First-principles data

Task: estimate the r²SCAN-D4//PBE0-D3(BJ) result for the gas-phase reaction SiH2(NHtBu)2 + H2O → SiH(NHtBu)2(OH) + H2.
Answer: reaction enthalpy at 298 K -106.4 kJ/mol

Q: What does r²SCAN+rVV10 give for a Se vacancy with added O near the interface of amorphous HfO2 on monolayer WSe2 (1.6 Å into the monolayer WSe2 from interface 1) (remark: one site in one model; one charge is only metastable; the same calculation in HSE06 missed its lab check)?
A: The transition level above valence band of monolayer WSe2 (0/-2) is 1.75 eV.

Task: estimate the RPBE result for interstitial C segregated to the RuAl(110)/WC-structured TaN(0001) interface with Ta termination of the TaN (one solute atom per 1.51 nm², matched at 6:10 surface cells, rotated by 24.7°, TaN strained by 1.6% and -0.5%) (remark: the same calculation in r2SCAN missed its lab check; an idealized interface, with no sites tried inside the TaN; a lower, rearranged form isn't counted; the conductor would break within itself first).
Answer: Rice-Wang change in the work of separation per solute atom (negative if embrittling) (solute on the RuAl fracture surface) 0.17 eV

Task: estimate the GGA-PBEsol result for substitutional P on Mo sites at the MoSi2(110)/TaN(0001) interface (tetragonal MoSi2, Ta-terminated WC-type TaN) (one solute atom per 0.71 nm², matched at 4:9 surface cells, rotated by 0.1°, TaN strained by 2.8% and 2.5%) (remark: not checked against measurements; an idealized interface, with no sites tried inside the TaN).
Answer: segregation energy from a substitutional site in bulk MoSi2 (negative if bound) (most stable site) -3.62 eV

Task: estimate the ωB97M-V/C-PCM//B3LYP-D4 result for OH⁻-mediated Si–N bond breaking in the Si(NHSiH3)3-NH2 cluster model of silicon nitride in water (3 further explicit waters, etchant at 1 mol/L, associative path) (remark: this method missed its lab check; ωB97M-V's Si-N barriers are far below those from measured etch rates).
Answer: Gibbs energy barrier at 25 °C (largest rise from the reactants or any minimum reached first) 57.9 kJ/mol and log10 of the Eyring rate per bond in s⁻¹ (25 °C, 1 mol/L of etchant) 2.6

Q: What does r²SCAN + harmonic transition-state theory give for regular O site near the interface between amorphous InGaZnO4 and amorphous HfO2 on top of it (4.1 Å into the amorphous InGaZnO4 from interface 2, total charge +1, reaction: O-H → H on another O, sought towards the channel's middle) (remark: one path at one site in one model; only H's modes are counted, with one too many at the saddle; no tunnelling; not checked against measurements)?
A: The kinetic isotope effect on the forward rate, hydrogen over deuterium (at 125 °C) is 1.8 and the kinetic isotope effect on the forward rate, hydrogen over deuterium (at 400 °C) is 1.4.

Q: What does scalar-relativistic ωB97M-V give for a neutral Kr atom interacting with a neutral Lu atom in vacuum (lowest electronic state found, relative to the separate atoms) (remark: not checked against measurements)?
A: The interaction energy (0.35 Å apart) is 8754.3 eV, the interaction energy (0.4 Å apart) is 5960.2 eV, the interaction energy (0.45 Å apart) is 4198.8 eV, the interaction energy (0.5 Å apart) is 3024.8 eV, the interaction energy (0.6 Å apart) is 1592.8 eV and the interaction energy (0.7 Å apart) is 889.0 eV.

Q: What does GGA-PBEsol give for the Zr(i) defect in monoclinic HfO2 (space group P21/c) (in the lowest form on its migration path) (remark: a rival form or path lies close; not checked against measurements)?
A: The relaxation volume (charge +2, Fermi level at the valence band top) is 10.1 Å³ and the relaxation volume (charge +2, Fermi level at the conduction band bottom) is 13.1 Å³.